DFT results

crystal; symmetry; case; method; remark; change in the work of rigid separation from the pure host value, per rhenium atom [eV]; critical stress σc for rigid cleavage, estimated at the r²SCAN peak-stress opening [GPa]; relative change in peak traction compared with the pure crystal, estimated at the r2SCAN peak opening [%]
Rh; Fm-3m; cleavage through a sheet of Re on Rh sites in the (111) plane, 4.0 Re per nm² or 1 per 4 primitive cells of the plane, neutral cell, cut between atomic planes 2.19 Å apart; r²SCAN+rVV10 on r²SCAN geometries; "not checked against measurements; r2SCAN probably overstates the clean faces' magnetism"; 0.69; 40.2; 8.3